Calculated properties

Bi2InAu2 [P21/m] / GGA-PBEsol (remark: doubtful) / D(E) averaged from about 0.2 eV below to about 0.2 eV above EF: 0.360 states/eV per atom